monocation [Sr(C$_2$H$_7$O$_7$P$_2$)(H$_2$O)$_7$]⁺ in water solution, capped square antiprismatic, singlet, ligand bound by 2 phosphoryl O, protonated at alcohol O and phosphoryl O ×3; ligand, in any protonation state: 1-hydroxyethane-1,1-diphosphonate; B3LYP-D4/C-PCM with no outer waters; highest harmonic wavenumber: 3852 cm-1
amorphous In-Ga oxide (In:Ga = 3:1), O atom (bonded to 3 In and 1 Ga at 1.89 to 2.24 Å), defect-free, quenched sample 8; HSE06 on r2SCAN geometries (remark: such values missed their lab check; a learned potential made the glass); quadrupole coupling C_Q of ¹⁷O: 1.80 MHz
amorphous oxide of In and Ga in the atomic ratio 1:5, O atom (bonded to 3 Ga; 2.87 Å from the defect) at an O vacancy holding one H (charge +1; as H on metal; the missing O was bonded to 3 Ga; nearest metals Ga at 1.9 Å, Ga at 2.1 Å, Ga at 2.4 Å, Ga at 3.4 Å and Ga at 3.6 Å); LAK on r2SCAN geometries (remark: such values missed their lab check; a learned potential made the glass; includes a lasting rearrangement of the glass); quadrupole coupling C_Q of ¹⁷O: 3.51 MHz
wurtzite aluminium nitride (space group P6$_3$mc), Ca replacing Al complexed with Li replacing Al, most favourable atomic arrangement for each defect charge; DD-r2SCAN (remark: the pair may not be bound; its two charges lie on unlike sites or axes; not checked against measurements); transition level above valence band (-2/-3): 3.23 eV; pressure coefficient of the transition level's height above the valence band (-2/-3): 6 meV/GPa; pressure coefficient of the transition level's depth below the conduction band (-2/-3): 38 meV/GPa
extra Co atom in amorphous SiOₓ with x = 1.5, ground-state site in each structural model, averaged over models; r2SCAN (remark: not checked against measurements; the glass is a bond-switching model; inside a band); transition level above valence band (+2/+1): -0.70 eV
clean iridium (111) surface, ordered monolayer of the phosphonic acid C6H7O3P (R-PO(OH)2 → RPO3* + H2, R = phenyl), Γ = 3.93 molecules nm⁻², 2/cell; rev-vdW-DF2 (remark: this kind of calculation missed its lab check; such tilts were far too large); mean tilt of the tails from the surface normal: 1 degrees
two-layer HfSSe-on-GaSe stack in AbbA CbA order, S-Hf-Se from the bottom within HfSSe, bottom-up stacking notation, uppercase anions, strained into a commensurate 1×1 cell; optB86b-vdW (remark: not checked against measurements; sensitive to the choice of valence shells); energy relative to AbbA BaC stacking: -13.02 meV per unit cell; interlayer spacing between the facing atomic planes: 3.080 Å
bare bixbyite In2O3(111), Cl atom (bonded to 2 In of the surface) of reacted SiCl4 (split into Cl3Si (on O) and Cl (on In)), coverage 0.56 per nm²; r2SCAN ΔSCF on r2SCAN+rVV10 geometries (remark: its lab check passed, but had no case like this; other products may be lower); core-level Cl 2p3/2 binding energy (from the vacuum level of the adsorbate-free surface, calibrated to one measured line): 203.36 eV
the reaction MoO2* → MoO* + O* on Si-terminated Mo3Si(110) precovered with 11.8 O per nm², 1.35 nm² cell; harmonic transition-state theory on optB88-vdW//rev-vdW-DF2 (remark: the same calculation in rev-vdW-DF2 missed its lab check on clean surfaces' barriers; the surface itself rearranges; the layer rearranges into a higher form than its reference, and a lower one may exist; the layer has a lower arrangement that the search missed); log10 of the forward rate constant in s⁻¹ (200 °C): -1.1; log10 of the forward rate constant in s⁻¹ (300 °C): 1.4; log10 of the forward rate constant in s⁻¹ (400 °C): 3.1
amorphous multicomponent oxide with In, Ga and Zn cations in a mole ratio of 5:1:6, O atom (bonded to 2 In and 1 Ga; 1.80 Å from the defect) at interstitial H (charge +1; as a hydroxyl; nearest metals Ga at 2.4 Å, In at 2.6 Å, Zn at 2.9 Å, In at 3.1 Å and In at 3.2 Å); LAK on r2SCAN geometries (remark: such values missed their lab check; a learned potential made the glass); quadrupole coupling C_Q of ¹⁷O: 3.71 MHz
α-gallium(III) nitride, Ir replacing Ga, most favourable atomic arrangement for each defect charge; DD-r2SCAN (remark: not checked against measurements); transition level above valence band (+1/0): 2.11 eV; pressure coefficient of the transition level's height above the valence band (+1/0): 5 meV/GPa; pressure coefficient of the transition level's depth below the conduction band (+1/0): 33 meV/GPa
rhombohedral perovskite lanthanum aluminum oxide, H interstitial, net spin moment: 1 μB for charge 0, 0 μB for charge -1; HISS (remark: one charge is never the lowest (negative U); this method missed its lab check); transition level above valence band (0/-1): 3.80 eV; transition level below conduction band (0/-1): 2.36 eV
trisilylamine adsorbed on chlorinated rutile TiO2(110), with 2.6 terminal Cl and 2.6 bridging Cl per nm², coverage 0.87 per nm², reacted: split into Si2NH7 (unbound) and SiH2Cl (with Cl from the surface, on O), 1 Si-N and 1 Si-H bonds opened and 1 N-H bond formed; HSE06-D3//r2SCAN+rVV10 (remark: not checked against measurements; electrons probably enter the slab's conduction band, so it's sensitive to the cell and method; depends on the slab's thickness; other products may be lower); reactive adsorption energy from the gas (negative if exothermic): -1.92 eV
a single Zr adatom at a close-packed step of Nb(110); PBEsol; distance to the nearest Nb atom (at the step's foot): 2.73 Å; Bader charge (at the step's foot): 0.44 e; magnitude of its Hirshfeld spin moment (at the step's foot): 0.00 μB
amorphous oxide of Ga and Zn in the atomic ratio 2:1, Ga atom (bonded to 4 O; 2.60 Å from the defect) at interstitial H (charge -1; as a hydroxyl; nearest metals Zn at 2.4 Å, Ga at 2.4 Å, Ga at 2.4 Å, Zn at 2.5 Å and Ga at 2.6 Å); r2SCAN (remark: such values missed their lab check; a learned potential made the glass; metals trap two of the electrons; includes a lasting rearrangement of the glass); quadrupole coupling C_Q of ⁷¹Ga: -18.9 MHz; field-gradient asymmetry η: 0.15
CF$_2$CCHCCF* → CCCHCCF$_2$* + F* step on the (101) face of Al/Cu-terminated θ-CuAl$_2$; harmonic transition-state theory on r2SCAN+rVV10//rev-vdW-DF2 (remark: the same calculation in rev-vdW-DF2 missed its lab check on barriers; the surface itself rearranges); log10 of the forward rate constant in s⁻¹ (200 °C): 8.1; log10 of the forward rate constant in s⁻¹ (300 °C): 9.0; log10 of the forward rate constant in s⁻¹ (400 °C): 9.6; log10 of the backward rate constant in s⁻¹ (300 °C, per site at unit coverages): -9.4; log10 of the reaction probability per collision from the gas (300 °C): 0.0